DFT results

DFT-PBEsol predicts that Y4InN5 [R-3m] has a hole mass (harmonic mean over directions) of 0.446 m_e.
r2SCAN+rVV10 gives a sheet of GeTiO$_3$ a hole mass (harmonic mean over directions) of 1.254 m_e and a mean in-plane Young's modulus of the sheet of 126.1 N/m.